- MnSbS2Br [C2/m], -3% biaxial strain in the (001) plane: r2SCAN+rVV10 largest spin moment on one atom 4.472 μB
- rhombohedral Ag2Mn2NiO6 [No. 146], 2 GPa: AM05 largest spin moment on one atom 2.591 μB
- monoclinic AlCa2CoO6 [No. 12], in the Ca2IrAlO6 lattice: HSEsol (remark: doubtful: the run may have ended in a false, metastable or unconverged electronic or spin state) largest spin moment on one atom 1.043 μB
- trigonal Se3V2 [No. 163]: HSE06 largest spin moment on one atom 2.050 μB
- ZrMnO4 [P21/c], on the lattice of TiMnO4: LMBJ largest spin moment on one atom 2.491 μB
- rhombohedral CoF6Fe [No. 148]: r2SCAN largest spin moment on one atom 4.080 μB
- trigonal FeIr2 [No. 164], ferromagnetic alignment: AM05 largest spin moment on one atom 2.389 μB
- monoclinic C14H20CuF12N2O2 [No. 13], 1.5 GPa: LDA largest spin moment on one atom 0.498 μB